First-principles data

Within r2SCAN, Nb4Ru (Fmmm) (remark: without LO-TO splitting) is found to have a maximum zone-center phonon frequency (no LO-TO splitting) of 218 1/cm.
Rh8PdPt (P4/m) was studied in MACE-MPA-0 (machine-learned potential) (remark: without LO-TO splitting), where its maximum zone-center phonon frequency (no LO-TO splitting) equals 199 1/cm.
Within MACE-MPA-0 (machine-learned potential), Pb6CdSTe6 (R3m) (remark: without LO-TO splitting) is found to have a maximum zone-center phonon frequency (no LO-TO splitting) of 206 1/cm.
Si3CSn2 (Imm2) (+0.75% biaxial strain in the (100) plane) was studied in r2SCAN (remark: without LO-TO splitting), where its maximum zone-center phonon frequency (no LO-TO splitting) equals 517 1/cm.
Within PET-OMAD-S+D3(BJ) (machine-learned potential), CsYHgBr6 (P312) (remark: doubtful: it relaxed to a cell whose proportions differ from the given one's by over 8%; without LO-TO splitting) is found to have a maximum zone-center phonon frequency (no LO-TO splitting) of 204 1/cm.
MgCdHg2Se4 (I-42m) (uniaxial strain ε = -0.8% along [100]) was studied in HSE06 (remark: without LO-TO splitting), where its maximum zone-center phonon frequency (no LO-TO splitting) equals 271 1/cm.
orthorhombic WB (uniaxial strain ε = +1% along [001]) was studied in PET-MAD-S 1.6 (machine-learned potential) (remark: without LO-TO splitting), where its maximum zone-center phonon frequency (no LO-TO splitting) equals 632 1/cm.
Within r2SCAN, ZnIn2GeO6 (R3) (remark: without LO-TO splitting) is found to have a maximum zone-center phonon frequency (no LO-TO splitting) of 663 1/cm.
Sc3Ag2Al (P-3m1) was studied in PET-OMAD-S (machine-learned potential) (remark: without LO-TO splitting), where its maximum zone-center phonon frequency (no LO-TO splitting) equals 292 1/cm.
Within PET-OMat-S (machine-learned potential), Mg2LaPd2 (I4/mmm) (remark: without LO-TO splitting) is found to have a maximum zone-center phonon frequency (no LO-TO splitting) of 302 1/cm.
Ba4SSe3 (P4/mmm) was studied in r2SCAN (remark: without LO-TO splitting), where its maximum zone-center phonon frequency (no LO-TO splitting) equals 195 1/cm.
Within PBEsol, MgPd2Ga (P4/mmm) (remark: without LO-TO splitting) is found to have a maximum zone-center phonon frequency (no LO-TO splitting) of 275 1/cm.
In2Ga2N3As (Pmm2) was studied in r2SCAN (remark: without LO-TO splitting), where its maximum zone-center phonon frequency (no LO-TO splitting) equals 558 1/cm.
Ba2PI (P-3m1) was studied in PBEsol (remark: without LO-TO splitting), where its maximum zone-center phonon frequency (no LO-TO splitting) equals 224 1/cm.
Within HSE12, CsNbO3 (R3m) (remark: without LO-TO splitting) is found to have a maximum zone-center phonon frequency (no LO-TO splitting) of 727 1/cm.
Within r2SCAN, GaAl2As2Sb (I-4m2) (remark: without LO-TO splitting) is found to have a maximum zone-center phonon frequency (no LO-TO splitting) of 374 1/cm.
Sc2TiC2 (C2/c) was studied in PBEsol (remark: without LO-TO splitting), where its maximum zone-center phonon frequency (no LO-TO splitting) equals 635 1/cm.
Within r2SCAN, η-Ti3N2 (at 15 GPa) (remark: without LO-TO splitting) is found to have a maximum zone-center phonon frequency (no LO-TO splitting) of 602 1/cm.
Within MACE-MPA-0+D3(BJ) (machine-learned potential), InGaAsSb (Pmm2) (uniaxial strain ε = -4.5% along [100]) (remark: without LO-TO splitting) is found to have a maximum zone-center phonon frequency (no LO-TO splitting) of 245 1/cm.
Within r2SCAN, D022 NbNi3 (uniaxial strain ε = +1% along [110]) (remark: without LO-TO splitting) is found to have a maximum zone-center phonon frequency (no LO-TO splitting) of 246 1/cm.
Within r2SCAN, CdBi2SiN4 (I-42m) (at 10 GPa) (remark: without LO-TO splitting) is found to have a maximum zone-center phonon frequency (no LO-TO splitting) of 799 1/cm.
Hf2Mo2CN2 (Imm2) (lattice parameters set to Hf2Nb2CN2 values) was studied in PET-OMat-S (machine-learned potential) (remark: without LO-TO splitting), where its maximum zone-center phonon frequency (no LO-TO splitting) equals 598 1/cm.
Cs3Li2I5 (Imm2) was studied in r2SCAN (remark: without LO-TO splitting), where its maximum zone-center phonon frequency (no LO-TO splitting) equals 315 1/cm.
Within PET-OMat-S (machine-learned potential), Mg2CdZn2Se5 (R3m) (lattice parameters set to Mg2CdZn2S5 values) (remark: without LO-TO splitting) is found to have a maximum zone-center phonon frequency (no LO-TO splitting) of 375 1/cm.
Au2HgSiTe4 (I-42m) was studied in PBEsol (remark: without LO-TO splitting), where its maximum zone-center phonon frequency (no LO-TO splitting) equals 322 1/cm.
Within MACE-MPA-0 (machine-learned potential), Pd2NiSn4 (R-3m) (remark: without LO-TO splitting) is found to have a maximum zone-center phonon frequency (no LO-TO splitting) of 200 1/cm.
Within r2SCAN+D3(BJ), AlS (Fmm2) (remark: without LO-TO splitting) is found to have a maximum zone-center phonon frequency (no LO-TO splitting) of 505 1/cm.
Within r2SCAN+D3(BJ), TeS2 (R-3m) (remark: without LO-TO splitting) is found to have a maximum zone-center phonon frequency (no LO-TO splitting) of 297 1/cm.
VWB2 (Amm2) (at 10 GPa) was studied in HSE06 (remark: without LO-TO splitting), where its maximum zone-center phonon frequency (no LO-TO splitting) equals 749 1/cm.
Within r2SCAN, Be2SnSiP4 (I-4) (+1% isotropic strain within the (001) plane) (remark: without LO-TO splitting) is found to have a maximum zone-center phonon frequency (no LO-TO splitting) of 587 1/cm.
Cu4SnSiS6 (Cm) (-3.6% equibiaxial strain in (001), other strain components zero) was studied in HSE06 (remark: without LO-TO splitting), where its maximum zone-center phonon frequency (no LO-TO splitting) equals 584 1/cm.
Within GAM, NbIrZn (P-6m2) (remark: without LO-TO splitting) is found to have a maximum zone-center phonon frequency (no LO-TO splitting) of 266 1/cm.